Computed values

| Formula | Case | Method | Average bond distance between Rh and the amine N of the ligand [angstrom] | Mean Rh–OH bond length to the ligand's alcohol group [angstrom] | Rh–water bond distance (avg.) [angstrom] | nHB donated to outer-shell waters | Number of HOH···solute hydrogen bonds from the outer waters |
|---|---|---|---|---|---|---|---|
| aqueous [Rh(C2H7NO)(H2O)4]³⁺ | octahedral, singlet, ligand bound by 1 alcohol OH and 1 amine N, protonated at coordinated alcohol O; ligand, in any protonation state: ethanolamine | B3LYP-D4/C-PCM with 12 explicit outer waters | 2.029 | 2.055 | 2.068 | 10 | 3 |